Calculated properties

[r²SCAN+rVV10] Tl4CeY3S8 (R-3m): CBM effective mass = 1.30 mₑ
[r²SCAN+U+rVV10] LiTlMnI4 (I-4): CBM effective mass = 3.10 mₑ